Simulation summary

* MgB2HfO6 (space group R-3): MACE-MPA-0 (machine-learned potential) (remark: without LO-TO splitting) highest Γ-point phonon frequency 1189 cm-1